Calculated properties

With ωB97M-V/SMD//B3LYP-D4, we obtain for Mo–O bond cleavage in MoO2(OH)-OMoO2OH (a cluster model of MoO3) by HF together with H3O⁺ in aqueous solution (explicit solvation by 3 extra waters, 1 molar etchant in preassociated form, bond from metal to entering group formed first) (remark: this method missed its lab check; the change with temperature is unreliable; rough, as its top isn't a saddle; B3LYP-D4 and ωB97M-V disagree, so the saddle may be misplaced; the metal has fewer neighbors than in many solids, so may react far more easily than its film; the metal may hold too few waters; ωB97M-V's barriers on metals are below measured ones; forms with a further bridge, which can be much lower, were left out) a Gibbs energy of activation at 80 °C taken as the largest increase from the reactants or any preceding minimum of 48.8 kJ/mol and a log10 of the Eyring rate constant per bond (s⁻¹) at 80 °C and 1 M preassociated etchant of 5.6.

With transition-state theory with Eckart tunneling on r2SCAN-D4//ωB97X-D3(BJ), we obtain for WCl6 + AlH(CH3)2 → WHCl5 + Al(CH3)2Cl (gas-phase ligand exchange) (remark: not checked against measurements) a log10 of the high-pressure-limit rate constant (cm³ molecule⁻¹ s⁻¹) at 100 °C of -16.8, a log10 of the high-pressure-limit rate constant (cm³ molecule⁻¹ s⁻¹) at 200 °C of -16.2, a log10 of the high-pressure-limit rate constant (cm³ molecule⁻¹ s⁻¹) at 300 °C of -15.7 and a log10 of the high-pressure-limit rate constant (cm³ molecule⁻¹ s⁻¹) at 400 °C of -15.4.

Calculations on the gas-phase dissociative ionization e⁻ + BCl(OiPr) → BCl + OiPr⁺ (rearranged) + 2 e⁻ with ωB97M-V//ωB97X-D3(BJ) (remark: not checked against measurements) yield a 0 K thermochemical threshold energy of 9.66 eV.

Calculations on the hydrogen–carbon complex (H_i–C_Si) in 4H-SiC (P63mc) (4H polytype, charge 0, spin 1/2, on the hexagonal site of Si, about Cs symmetry, nucleus: Si with 4 C at 1.88 to 1.90 Å, 2.62 Å from the atom with the most spin, mean of 2 alike) with r2SCAN on HSE06 geometries yield a N↑ − N↓ in the atom's Voronoi cell of 0.034 electrons.

Calculations on H atom loss from gaseous GeH3(SH) to form GeH2(SH) with B2GP-PLYP-D3(BJ)//ωB97X-D3(BJ) (remark: not checked against measurements) yield a bond dissociation energy at 0 K of 3.37 eV.

Calculations on an In atom (bonded to 4 O at 2.02 to 2.17 Å) in amorphous InGaZnO4 of low density (5.24 g/cm³) (defect-free, quenched sample 4) with LAK on r2SCAN geometries (remark: such values missed their lab check, which had only other elements; a learned potential made the glass) yield a ¹¹⁵In nuclear quadrupole coupling constant (C_Q) of 321 MHz.

With r²SCAN, we obtain for an O atom (bonded to 3 Ga; 2.93 Å from the defect) at an O vacancy (charge 0; the missing O was bonded to 2 Ga and 1 Zn; nearest metals Ga at 1.6 Å, Ga at 1.8 Å, Zn at 2.5 Å, Ga at 3.0 Å and Ga at 3.3 Å) in amorphous GaZnO_x (Ga/Zn = 5/1) (remark: not checked against measurements; a learned potential made the glass; with the core hole its sign may differ) an O 1s XPS binding energy shift (initial-state approximation) referenced to the mean of all O sites in the defect-free film of 0.41 eV and an initial-state O 1s core-level binding energy shift relative to the same atom in the defect-free structure of -0.25 eV.

With LC-ωPBE-D3(BJ)/SMD//B3LYP-D4, we obtain for the reaction in water of the OH⁻ anion with the silicon nitride model compound SiF3-NHSiH3 to break the Si–N bond (3 additional explicit water molecules, 1 M etchant, associative mechanism) (remark: this method missed its lab check) a ΔG_RC relative to isolated reactants (T = 25 °C) of 13.2 kJ/mol, a relative Gibbs energy of TS1 (Si-O bond forming and H transfer, 25 °C, separated reactants taken as zero) of 41.0 kJ/mol, a ΔG(INT1, adduct) at 25 °C relative to separated reactants of -72.3 kJ/mol, a G_rel of the 2nd TS (H transfer, 25 °C, reference: reactants at infinite separation) of -14.2 kJ/mol, a ΔG(separated reactants → adduct Int2) at 25 °C of -18.1 kJ/mol and a Gibbs free energy of the third intermediate (adduct) relative to the separated reactants at 25 °C of -41.4 kJ/mol.

With ωB97M-V//ωB97X-D3(BJ), we obtain for gaseous SiH(NMe3) (name: hydrido(trimethylamine)silicon) (remark: not checked against measurements; a ground state's spin is unsure) an AEA to a weakly bound anionic complex of fragments of 0.02 eV.

Calculations on an isolated Al2O3(001) slab of 2 cation layers built from the θ phase (C2/m) (11.8 x 2.9 x 5.6 Å reference cell for hkl, uncovered surfaces) with r2SCAN+rVV10 (remark: not checked against measurements; the film left that phase as it relaxed, and what it became depends on the search) yield an average bond length d_avg in cation layer 1 from the surface (mean of both sides of the slab) of 1.776 Å.

With r²SCAN, we obtain for an In atom (bonded to 5 O; 2.56 Å from the defect) at interstitial H (charge +1; as a hydroxyl; nearest metals Zn at 2.4 Å, Zn at 2.5 Å, In at 2.6 Å, Ga at 2.6 Å and In at 2.7 Å) in amorphous mixed oxide of indium, gallium and zinc in the atomic proportions 1:3:2 (remark: such values missed their lab check, which had only other elements; a learned potential made the glass) a ¹¹⁵In nuclear quadrupole coupling constant (C_Q) of 226 MHz and an asymmetry parameter η of the electric field gradient tensor of 0.63.

With r2SCAN ΔSCF, we obtain for the nearest metal to an H on metal at interstitial H (charge -1) in amorphous InZnO_x (In/Zn = 5/1) (remark: not checked against measurements; a learned potential made the glass; without the cell's charged background, about 0.2 eV higher per unit of positive charge; some sites include a lasting rearrangement of the glass; most sites probably have a lower form) an In 3d BE shift vs. the defect-free film's In mean (average of 7 In sites) of -0.21 eV, a minimum In 3d core-level binding-energy shift over 7 In sites (relative to the In mean in the defect-free film) of -0.77 eV, an In 3d core-level shift (CLS) from the mean In 3d BE of the defect-free film, maximum across the 7 sites that are In of 0.20 eV, an In 3d core-level binding energy shift relative to the In average in the defect-free film, averaged over the 3 sites bonded to 4 O and 1 H of -0.30 eV and an In 3d core-level binding energy shift relative to the In average in the defect-free film, averaged over the 4 sites bonded to 5 O and 1 H of -0.15 eV.